Calculated properties

When neutral aqueous hydrolysis of SiF3–N(CH3)2 (a cluster mimicking SiCN) at the Si–N bond (3 additional explicit water molecules, pure water, associative mechanism) is calculated with ωB97M-V/SMD//B3LYP-D4 (remark: this method missed its lab check; in ωB97M-V/SMD it lies below a neighboring minimum, so is no barrier from that side; a structure keeps a stray imaginary mode), the Gibbs free energy of the second transition state (H transfer) relative to the separated reactants at 25 °C is 28.9 kJ/mol. When MoO2F2(ads) → MoO2F(ads) + F(ads) on Mo(110) at a Si precoverage of 10.7 nm⁻² (A = 1.12 nm²) is calculated with RPBE//rev-vdW-DF2 (remark: the surface itself rearranges; an adsorbed state may be short-lived; no saddle, as the path falls straight to the products; the top lies below the separated reactants or products), the maximum energy along the proposed reaction path, relative to the adsorbed reactant is -0.05 eV.